DFT results

According to r2SCAN meta-GGA, copper scandium sulfide (CuScS2) [P-3m1, no. 164] has a high-frequency dielectric constant ε∞ (r2SCAN) of 7.70. According to r2SCAN+rVV10, magnesium beryllium telluride (MgBeTe2) [I-42d, no. 122] has a hydrogenic donor binding energy of 84.5 meV, an effective donor Bohr radius aD of 10.6 Å and a static dielectric constant for point-charge screening of 8.1. According to r2SCAN meta-GGA, ZnBe4Te5 [I-4] has a mean atomic volume of 23.7 A^3/atom. At the r2SCAN+rVV10 level, Cu2ZnGeTe2S2(11-2) [P1, no. 1] (remark: may be polar) shows a specific surface energy of 0.59 J/m^2. According to HSE06 hybrid DFT, radium tin telluride (RaSn12Te13) [P1, no. 1] has a calculated energy band gap of 0.66 eV. According to HSE06+D3, chalcopyrite InAlAs2 has a calculated energy band gap of 1.85 eV. According to r2SCAN meta-GGA, palladium silicide (Pd9Si2) [Pnma, no. 62] has a H adsorption energy (r2SCAN) of -0.55 eV, a S adsorption energy (r2SCAN) of -2.00 eV and a difference in adsorption energies (H minus S) at the r²SCAN level of 1.45 eV. According to r2SCAN meta-GGA, Sc8As4S3(001) [C2/m, no. 12] (remark: on the Sc4As3 side of (001), nearest to Sc) has a r2SCAN E_act for H2_ads dissociation of 0.23 eV, an energy barrier for dissociating gaseous H2 on the surface (r²SCAN) of 0.07 eV, a dissociative chemisorption energy of H2 with fragments on neighbouring sites at the r²SCAN level of -1.11 eV and a transition-state energy ETS for dissociative adsorption of H2 (r²SCAN) of 0.07 eV. At the DFT (PBEsol) level, the (211) face of Pt-Hf-In compound Pt2HfIn [Fm-3m, no. 225] shows a specific surface energy of 1.57 J/m^2. At the r2SCAN meta-GGA level, Ba3Ge4Se [Pnma, no. 62] shows a net magnetization of 0.00 μB per atom. According to r2SCAN+rVV10, Te2SO7 [Pmn21, no. 31] has a bulk modulus B of 38 GPa. According to HSE06 hybrid DFT, ilmenite-type ZnSnO3 [R-3] has an E_form of -1.57 eV/atom.